(100) PtAuF6 surface (P-1), a half layer of AuF2 termination above F by r2SCAN meta-GGA -> surface energy 0.30 J m-2